At the ωB97X-D3(BJ) level, the gas-phase protolysis Cu(hfac)(cod) + HCl → Cu(cod)Cl + Hhfac (Hhfac: hexafluoroacetylacetone (enol), cod: 1,5-cyclooctadiene, hfac: hexafluoroacetylacetonate) shows a Cu-Cl distance (new bond in the first product) of 2.12 Å, a Cu-Cl Mayer bond order (new bond in the first product) of 0.95, a Hirshfeld charge on the Cu in the first product of 0.32 e, a H-O distance (new bond in the second product) of 0.99 Å and a H-O Mayer bond order (new bond in the second product) of 0.88.